DFT results

Q: What does DFT-HSE06 give for Pb$_2$STe (#166) (R3m-ordered, unlike-pair fraction 50%)?
A: The computed E$_g$ is 1.0 eV.

Q: What does HSE06+D3(BJ) give for SbB2NAs2 (Imm2) (at 2 GPa)?
A: The computed E$_g$ is 0.0 eV.

Q: What does B3LYP give for In$_2$Al$_3$P$_5$ (#160)?
A: The computed E$_g$ is 2.4 eV.

Q: What does PBEsol+D3(BJ) give for Cs2Sr2PAs (P4mm) (-2.25% biaxial strain in the (001) plane)?
A: The computed E$_g$ is 1.1 eV.